Calculated properties

An O atom (bonded to 3 Hf at 2.06 to 2.36 Å and 1 Ti at 2.26 Å; 3.9 Å from the defect's centre; 3.1 Å into the monoclinic HfO2(001) from the electrode's outer plane) at Cl on C's site (0.8 Å into the electrode from the electrode's outer plane) in a stack of (001)-oriented monoclinic HfO₂ between (001)-oriented Ti₃AlC electrodes was studied in LAK ΔSCF on r2SCAN geometries (remark: atoms' shifts narrowly missed their lab check; one small model of the interface; includes a wider rearrangement of the stack; the stack's own moments are left out; the oxide's binding energies are probably too high), where its Fermi-level-referenced O 1s binding energy (calibrated with one measured line) equals 531.58 eV.
Within ωB97X-D3(BJ), the Mo(NH₂)F₅···NH₃ precursor complex on the gas-phase protolysis pathway to Mo(NH₂)₂F₄ + HF (spin-zero state) is found to have a H–F separation for the bond created by the reaction of 2.19 angstrom and a MBO of the H–F bond that forms in the reaction of 0.00.
Within HSE06, a complex of hydrogen with silicon-site platinum close to where SiO₂ meets (001)-oriented Si (3.6 Å deep in Si, measured from interface 1) (remark: one site in one model; not checked against measurements) is found to have an ε(+1/0) − E_VBM, Si of 0.22 eV and an ε(0/-1) − E_VBM, Si of 0.55 eV.
Within PBEsol, the band of the skeletal bend at CH bonded to two C (mixed with the C-C stretch of CH bonded to two C; 2 modes per cell) at the reacting site after the step Si-H* + SiPh(OMe)3 → Si-SiPh(OMe)2* + MeOH on Si(100)-(2×1), with one H on each dimer atom (1.2 nm² cell) (remark: the product may have lower forms) is found to have an ω_harm (intensity-weighted mean) of 1014 1/cm.
Within HSE06 ΔSCF, a Ge atom (bonded to 3 Si at 2.40 to 2.47 Å; 2.1 Å from the defect's centre; 2.0 Å into the Si0.5Ge0.5 from the interface) at a Si vacancy (charge -1; spin moment 1 μB; 0.7 Å into the Si0.5Ge0.5 from the interface) in a stack of pseudomorphic Si0.5Ge0.5 on Si(001) (remark: atoms' shifts narrowly missed their lab check; one small model of the interface; the mean of any spin-split line; includes a move of the unpaired electrons, which photoemission may not show) is found to have a Ge 2p core-level shift relative to the mean binding energy inside defect-free Si₀.₅Ge₀.₅ of -0.82 eV.
a shorted capacitor of polar (Pca21) Hf0.5Zr0.5O2 (001) between O-ended IrO2(100) electrodes (8 cation planes thick, ordered alloy, rutile IrO2 strained to fit the film, abrupt single-domain model, polarization counted from cubic fluorite, with 1 O added for each outermost cation at its top interface, polarized toward the top interface) was studied in r2SCAN+rVV10 (remark: not checked against measurements; carriers spilled into the film in r2SCAN+rVV10, so barriers and fields reflect a pinned band edge, not the interface), where its polarisation perpendicular to the film for its central atomic structure at E = 0, relative to Fm-3m fluorite equals 66.0 μC cm⁻² and its electric flux density at the center of the film equals 69.6 μC cm⁻².
A barium substitutional on hafnium next to a niobium substitutional on hafnium in monoclinic hafnia (charge -2, spin 1/2, about C1 symmetry, nucleus: Hf with 7 O at 2.05 to 2.25 Å, 3.49 Å from the atom with the most spin) was studied in DD-PBE0 on HSE06 geometries (remark: hardly checked against measurements for such a metal; the isotropic part lacks core polarization), where its ¹⁷⁷Hf isotropic hyperfine parameter a_iso equals 7.36 MHz and its dipolar ¹⁷⁷Hf hyperfine coupling constant T (A∥ = a_iso + 2T) equals 0.30 MHz.
Within HSE06 on r2SCAN geometries, a Ga atom (bonded to 4 O; 3.05 Å from the defect) at an O vacancy with one H 4.3 Å away (charge +1; as H on metal; the missing O was bonded to 3 Ga and 1 Zn; the metals nearest to the vacant site are Ga at 2.1 Å, Zn at 2.2 Å, Ga at 2.4 Å, Ga at 2.5 Å and Ga at 3.1 Å) in amorphous InGaZnO4 of low density (5.53 g/cm³) (remark: such values missed their lab check; a learned potential made the glass; the structure isn't a minimum in HSE06) is found to have a ⁷¹Ga quadrupole coupling constant (C_Q) of 15.0 MHz.
Within harmonic transition-state theory on r2SCAN+rVV10//rev-vdW-DF2, decomposition of adsorbed SiF₂CH₃ to adsorbed CH₃ and adsorbed SiF₂ on Co/Si-terminated CoSi₂(110) (remark: the same calculation in rev-vdW-DF2 missed its lab check on barriers) is found to have a log₁₀ of the forward rate constant k_f (s⁻¹) at 200 °C of 4.5, a log₁₀ of the forward rate constant k_f (s⁻¹) at 300 °C of 5.8, a log₁₀ of the forward rate constant k_f (s⁻¹) at 400 °C of 6.7 and a log10 of the reverse rate constant in s⁻¹ at 300 °C, per site at unit coverages of 8.0.
the gas-phase reaction Mo(CO)5 + Si(OH)(NH2)3 → MoH(OSi(NH2)3)(CO)5 (second reactant: a molecular model of a silanol on nitride; surface modeled: silicon nitride) was studied in r2SCAN-D4//ωB97X-D3(BJ) (remark: not checked against measurements; the path may end in a higher isomer of the product), where its 298 K reaction enthalpy equals 3.0 kJ mol⁻¹.
the Ge-Ge bond scission of the native-oxide-covered Ge model cluster Ge(OGeH₃)₂(GeH₃)-GeH₃ by OH⁻ in water (associative pathway, 3 additional explicit waters, etchant concentration 1 mol/L) was studied in ωB97M-V/SMD//B3LYP-D4 (remark: this method missed its lab check), where its free energy of the pre-reaction complex with respect to the isolated reactants at 25 °C equals 31.0 kJ mol⁻¹, its Gibbs free energy change at 25 °C from the separated reactants to transition state 1 (Ge-O bond-forming step) equals 38.0 kJ mol⁻¹, its Gibbs free energy of the first intermediate (adduct) relative to the separated reactants at 25 °C equals 25.4 kJ mol⁻¹, its free energy of the second transition state (Ge–Ge bond breaking) with respect to the isolated reactants at 25 °C equals 53.1 kJ mol⁻¹, its second-intermediate free energy referenced to the free reactants (bond broken, entering group bonded to the centre, 25 °C) equals 44.5 kJ mol⁻¹ and its ΔG(separated reactants → H-transfer TS3) at 25 °C equals 71.8 kJ mol⁻¹.
one Zr solute atom at a substitutional site 1.7 Å under the FM Ni(100) surface was studied in r2SCAN+rVV10 on rescaled rev-vdW-DF2 geometries (remark: the same calculation in rev-vdW-DF2 missed its lab check on pure metals), where its energy to replace one nickel atom with zirconium, using solid zirconium and ferromagnetic solid nickel as reservoirs equals -0.70 eV and its seg. energy (ref. like site at depth 5.2 Å, negative favors this site) equals -0.19 eV.